First-principles data

Calculations on tungsten mercury silicide (W10Hg3Si16) (space group #139) with r2SCAN+rVV10 yield a density of 11.39 g/cm³, an energy above competing phases of 92 meV/atom, a cohesive energy of 5.82 eV/atom and a states at Fermi level of 0.27 per eV per atom.
With r²SCAN, we obtain for CuSc27N26 (space group Fm-3m) (no spin) a density of 4.36 g/cm³, a cohesive energy of 6.44 eV/atom and a states at Fermi level of 0.13 per eV per atom.